Calculated properties

crystal; system; functional; remark; result
HCHO adsorbate on the Si/Ti-terminated Ti5Si3(0001) facet; -; rev-vdW-DF2; the program warned about an electronic state; "shortest C-Ti distance (adsorbate C, surface Ti) 2.14 angstrom; shortest O-Ti distance (adsorbate O, surface Ti) 2.04 angstrom; C-H bond length of the adsorbed species 1.10 angstrom; C-O bond length of the adsorbed species 1.45 angstrom"
GaMe3 adsorbed on bare tetragonal SrTiO3(001), TiO2-ended; coverage 0.83 per nm², intact; r2SCAN+rVV10; the real surface's reconstruction is left out; "shortest adsorbate–surface C–Ti distance 2.58 angstrom; shortest adsorbate–surface Ga–O distance 1.98 angstrom; largest change in gallium-carbon bond length on adsorption 0.082 angstrom; largest change in carbon-hydrogen bond length on adsorption 0.011 angstrom"